Ga-site Sn in BaMgGa (space group #129) (1 in every 8 substituted) was studied in PET-MAD-S 1.6 (machine-learned potential), where its substitutional energy equals -0.83 eV.